Task: estimate the CCSD(T)//ωB97X-D3(BJ) result for the gas-phase dissociation CF3CH2OH → CF3 + CH2OH (parent molecule: 2,2,2-trifluoroethanol) (remark: not checked against measurements).
Answer: bond dissociation energy at 0 K 4.11 eV